DFT results

gaseous XeF3⁻, singlet, anion of: xenon trifluoride by ωB97X-D3(BJ) → charge on the Xe atom from Hirshfeld population analysis (HPA) 0.44 e, lowest Hirshfeld (stockholder) charge at any one fluorine centre -0.70 e, highest net charge on an individual fluorine atom from Hirshfeld population analysis -0.33 e
gaseous XeF⁻, singlet, in loosely held pieces, anion of: xenon monofluoride by ωB97X-D3(BJ) → charge on the Xe atom from Hirshfeld population analysis (HPA) -0.11 e, charge on the F atom from Hirshfeld population analysis (HPA) -0.89 e
gaseous XeF2⁻, doublet, anion of: xenon difluoride by ωB97X-D3(BJ) → charge on the Xe atom from Hirshfeld population analysis (HPA) 0.16 e, Hirshfeld charge q(F) per atom -0.58 e, Hirshfeld spin population on the Xe atom 0.45, Hirshfeld atomic spin population of each F 0.28